Computed values

Crystal & Symmetry & System & Functional & Remark & Result \\
\hline
Au4In2SnSb & I4/mmm & (100) surface, 11.2 Å film & HISS & doubtful & density of states within about 0.2 eV of the Fermi level 0.382 states/eV per atom \\
Pt$_2$Ni$_3$Al$_5$ & P4/mmm & (101) slab, 5.8 Å thick film & DFT (r2SCAN) & doubtful & density of states within about 0.2 eV of the Fermi level 0.521 states/eV per atom \\
CoPt$_2$Ni$_3$ & P$\bar{3}$m1 & (10$\bar{1}$0) slab, 9.1 Å thick film & hybrid DFT (HSE06) & - & density of states within about 0.2 eV of the Fermi level 0.258 states/eV per atom; spin polarisation near the Fermi level 6.83 % \\
Ag$_7$Cu$_3$ & P4/mmm & (101) slab, 8.5 Å thick film & TASK & - & density of states within about 0.2 eV of the Fermi level 0.275 states/eV per atom \\
Zr4AuAg & P4/mmm & (101) surface, 12.5 Å film & hybrid DFT (HSE06) & - & density of states within about 0.2 eV of the Fermi level 0.574 states/eV per atom \\
MgAuZn2 & I4/mmm & (100) surface, 8.1 Å film & DFT (r2SCAN) & doubtful & density of states within about 0.2 eV of the Fermi level 0.316 states/eV per atom \\
Ti$_3$Pt$_2$PdZn$_2$Al & Amm2 & (010) slab, 19.3 Å thick film & r2SCAN+SOC & - & density of states within about 0.2 eV of the Fermi level 0.728 states/eV per atom \\
Sc$_3$Ru$_2$Cu & P4/mmm & (110) slab, 9.1 Å thick film & DFT (r2SCAN) & doubtful & density of states within about 0.2 eV of the Fermi level 0.648 states/eV per atom \\
In3Al2N4As & R3m & - & r2SCAN+SOC & - & density of states within about 0.2 eV of the Fermi level 0.053 states/eV per atom \\
Pd$_3$Ag & Pm$\bar{3}$m & (111) slab, 11.3 Å thick film & r2SCAN+SOC & doubtful & density of states within about 0.2 eV of the Fermi level 1.140 states/eV per atom \\
Sc$_2$MoGa$_5$ & I4mm & - & SG4 & - & density of states within about 0.2 eV of the Fermi level 0.441 states/eV per atom \\
CoPt$_3$Ni$_3$ & R3m & - & DFT (r2SCAN) & - & density of states within about 0.2 eV of the Fermi level 0.900 states/eV per atom; spin polarisation near the Fermi level -61.64 %; largest spin moment on one atom 2.056 μB \\